A Cl atom (bonded to Ta; one of 3 alike) of intact adsorbed TaCl5 on a-HfO2 (6.7 F/nm²) (coverage 0.84 per nm²) was studied in r²SCAN ΔSCF on r²SCAN+rVV10 geometries (remark: not checked against measurements; one small patch, and a learned potential made the glass; the surface is metastable, as it has a lower form), where its Cl 2p3/2 CLS relative to gas-phase TaCl5 (Cl bonded to Ta, averaged over 5 atoms) equals -0.40 eV, its initial-state effect on the chlorine 2p3/2 binding-energy shift with respect to Cl bound to Ta in gas-phase TaCl5, an average over 5 such atoms equals 0.68 eV and its final-state effect on the Cl 2p3/2 BE shift, referenced to Cl bonded to Ta in the gas-phase TaCl5 molecule (average of 5 such atoms) equals -1.08 eV.

A Cl atom (in Cl2HSi; bonded to Si, and to Al of the surface) of reacted SiHCl3 (split into Cl2HSi (on Al and N) and Cl (on Al)) on bare AlN(10-10) (coverage 1.08 per nm²) was studied in HSE06 ΔSCF on r²SCAN+rVV10 geometries (remark: not checked against measurements; other products may be lower), where its Cl 2p3/2 core-level shift (CLS) from the line of Cl bound to Si in gas-phase SiHCl3 equals -1.39 eV.

A Cl atom (bonded to Hf, and to Cu of the surface; one of 4 alike) of intact adsorbed HfCl4 on bare Cu(100) slab (coverage 0.99 per nm²) was studied in RPBE ΔSCF on r²SCAN+rVV10 geometries (remark: not checked against measurements), where its Cl 2p3/2 BE shift (after adding the work function of the surface without adsorbates, reference: Cl attached to Hf in HfCl4 vapor) equals -2.90 eV.